Computed values

When orthorhombic InHg2CsSe4 [I222] is calculated with r2SCAN+D3(BJ)-ATM+SOC, the calculated VBM–CBM gap is 1.85 eV.

We ran PBEsol on a Re-on-Mg substitution (Re(Mg)) in chalcopyrite MgSiP2 (1 in 16) and found that its ΔE_sub is 3.44 eV.

We ran r2SCAN+D4 on a (100) slab of monoclinic Cu2Ag5 [C2/m] (14.2 Å film) (remark: doubtful: it includes the strain energy of another functional's geometry) and found that its specific surface energy is 1.48 J m-2.

When a neutral Se vacancy in Y2MnSe4 [Fd-3m] (28-atom cell) is calculated with r²SCAN (remark: doubtful: the moment doesn't fit the electron count, so bands are partly filled on this k-mesh), the cell spin magnetic moment is 18.11 μ_B and the maximum site-projected spin moment is 4.478 μ_B.

When the (100) surface of alpha-V2O5 [Pmmn] (8.8 Å film) is calculated with r2SCAN+D3(BJ)-ATM (remark: doubtful: the cell isn't fully relaxed), the CBM depth below vacuum is 5.67 eV. In the lab, V2O5 (Pmmn) shows an electron affinity of 6.46 eV.

We ran LDA on the (001) surface of SrRhAs [P213] (9.7 Å film) and found that its mean density of states in a window of roughly ±0.2 eV centred on E_F is 0.534 states/eV per atom.

We ran PBEsol on the neutral K self-interstitial (K(i)) in tetragonal CaKAs [P4/nmm] (24-atom cell, from the pure elements) and found that its energy of formation is 1.16 eV.

We ran HISS on the (001) surface of Ti2Nb [I4/mmm] (4.4 Å film) and found that its work function is 3.20 eV.

We ran vdW-DF-C09 on Si substituting for Ge (site 2 of 3) in Y2AgNi3Ge4 [C222] (1 in 12) and found that its mean density of states in a window of roughly ±0.4 eV centred on E_F is 0.473 states/eV per atom.

When a neutral O monovacancy (V(O)) in tetragonal Ni2LaO4 [I41/a] (28-atom cell) is calculated with HSE06, the calculated largest spacing between adjacent energy levels near the Fermi level is 1.380 eV, the calculated HOMO-LUMO gap is 1.380 eV, the cell spin magnetic moment is 4 μ_B and the maximum site-projected spin moment is 1.553 μ_B.

When a (110)-oriented slab of PtRuP (about 8 Å thick) is calculated with LDA, the work function is 5.15 eV.

We ran HSE06 on an Al-on-Si substitution (Al(Si)) (site 2 of 3) in orthorhombic PtIr3Ca2Si4 [C222] (1 in 12) and found that its mean density of states in a window of roughly ±0.4 eV centred on E_F is 0.353 states/eV per atom.

We ran SevenNet-l3i5 (machine-learned potential) on the (110) surface of Ir4Co [I4/m] (8.4 Å film) and found that its specific surface energy is 3.10 J m-2.

When a neutral Ge monovacancy (V(Ge)) (site 3 of 3) in hexagonal Mn6HfGe6 [P6/mmm] (39-atom cell) is calculated with r²SCAN, the mean density of states in a window of roughly ±0.4 eV centred on E_F is 0.407 states/eV per atom, the spin polarisation in the vicinity of the Fermi level is -15.03 %, the cell spin magnetic moment is 40.61 μ_B and the maximum site-projected spin moment is 2.583 μ_B.

We ran M05 on TeSO4 [Cc] and found that its calculated largest spacing between adjacent energy levels near the Fermi level is 5.304 eV and its calculated HOMO-LUMO gap is 5.304 eV.

We ran MACE-MPA-0 (machine-learned potential) on Hg3STe2 [C2] and found that its Hill-averaged shear modulus G_H is 8.52 GPa, its E_VRH is 21.65 GPa and its Poisson's ratio ν_H in the Hill approximation is 0.270.